DFT results

Task: estimate the a photovoltaic cell's simulation (drift-diffusion, with HSE06's gap and AMSET on r²SCAN's bands) result for orthorhombic CuP4Se4I (No. 64).
Answer: monochromatic cell efficiency η at 405 nm 53.4 %, fill factor (FF) under a 405 nm laser 88 %, zero-bias spectral responsivity (SR) at a laser wavelength of 405 nm 324 mA/W and open-circuit photovoltage under laser excitation at 405 nm 1.87 V